With r2SCAN, we obtain for tetragonal Ga2 Pd2 Y1 [I4/mmm, #139] an optical absorption per unit volume of a small spherical particle in water between 400 and 700 nm of 29 μm²/μm³ and an optical absorption per unit volume of a small spherical particle in water between 700 and 1350 nm of 3.4 μm²/μm³.
Calculations on Ba2LaGaS5 [P-1] with r2SCAN+rVV10 yield an elastic stiffness C44 of 18.7 GPa, an elastic stiffness C55 of 19.5 GPa, an elastic stiffness C66 of 26.3 GPa, an elastic stiffness C14 of 2.8 GPa, an elastic stiffness C15 of -1.0 GPa and an elastic stiffness C16 of -8.1 GPa.